Calculated properties

DFT (PBEsol) predicts that a (110)-oriented Cs2NaTiCl6 surface in Fm-3m (slab thickness = 10.9 Å) has an E_surf of 0.21 J/m². DFT (r2SCAN) gives a (010)-oriented SrN6 surface in Fddd (slab thickness = 14.4 Å) an E_surf of 0.40 J/m². DFT (r2SCAN) predicts that a (100)-oriented AuSn5Sb4 surface in I4/mmm (slab thickness = 8.5 Å) has an E_surf of 0.33 J/m². DFT (LDA) predicts that a (101)-oriented Y5Ru4Ni surface in P4/mmm (slab thickness = 13.2 Å) (remark: doubtful: it includes the strain energy of another functional's geometry) has an E_surf of 2.15 J/m². r²SCAN+SOC predicts that the (110) surface of NbW3Mo2 in Imma (8.1 Å film) (remark: doubtful: it includes the strain energy of another functional's geometry) has an E_surf of 3.62 J/m². hybrid DFT (HSE06) gives the (100) surface of Sr2CaAu2 in P4/mbm (12.1 Å film) (remark: doubtful: it includes the strain energy of another functional's geometry) an E_surf of 0.60 J/m². DFT (PBEsol) gives a (10-10)-oriented TiWP2 surface in P-3m1 (slab thickness = 11.0 Å) an E_surf of 1.87 J/m². hybrid DFT (HSE06) predicts that a (110)-oriented TaW5 surface in C2/m (slab thickness = 9.0 Å) (remark: doubtful: it includes the strain energy of another functional's geometry) has an E_surf of 4.21 J/m². hybrid DFT (HSE06) predicts that a (110)-oriented ordered RuGe0.25Si0.75 surface in P4/mmm (slab thickness = 10.4 Å) (remark: doubtful: it includes the strain energy of another functional's geometry) has an E_surf of 1.77 J/m². r²SCAN+D3(BJ)-ATM gives the (110) surface of Y8RuCu2 in C2/m (9.6 Å film) an E_surf of 1.28 J/m². DFT (PBEsol) predicts that a (11-20)-oriented BaPt3 surface in R-3m (slab thickness = 9.1 Å) has an E_surf of 1.38 J/m². MS-B86bl predicts that a (100)-oriented surface of strontium trisulfide (SrS3) in Aea2 (slab thickness = 6.7 Å) has an E_surf of 0.19 J/m². optB88-vdW gives a (110)-oriented Sc2ZrPd3 surface in P4/mmm (slab thickness = 9.1 Å) (remark: doubtful: it includes the strain energy of another functional's geometry) an E_surf of 1.48 J/m². DFT (r2SCAN) predicts that a (100)-oriented Sc4CS3 surface in I4/mmm (slab thickness = 10.1 Å) has an E_surf of 0.66 J/m². DFT (r2SCAN) predicts that a (100)-oriented ordered Ta0.75Nb0.25P surface in Imm2 (slab thickness = 6.6 Å) has an E_surf of 2.58 J/m². r²SCAN+rVV10 predicts that the (110) surface of Ru3Ir2NiAl2 in P4/mmm (5.8 Å film) has an E_surf of 3.08 J/m².